According to r2SCAN meta-GGA, an O vacancy in amorphous InGaZnO4 of low density (5.24 g/cm³) (168-atom sample no. 1, Fermi level at the conduction band minimum, against ½O2) (remark: a learned potential made the glass; not checked against measurements; corrected for the glass's own relaxation) has a ΔEf(min) + ΔEm(long-range) for charge state +2 of 3.74 eV.